Calculated properties

At the PBEsol level, the (101̄0) TaWCo₄ surface (P6₃mc) (film 8.1 angstroms in thickness) shows an E_surf of 3.3 J/m^2.
According to MACE-MPA-0 (machine-learned potential), the (11-20) surface of WC-type HfS (P-6m2) (8.4 Å film) has an E_surf of 1.3 J/m^2.
According to PBEsol, the (110) surface of antifluorite Li2S (Fm-3m) (16.1 Å film) has an E_surf of 0.6 J/m^2.
At the LDA level, the (101) Au₂In surface (I4/mcm) (film 11.4 angstroms in thickness) (remark: doubtful: it includes the strain energy of another functional's geometry) shows an E_surf of 1.1 J/m^2.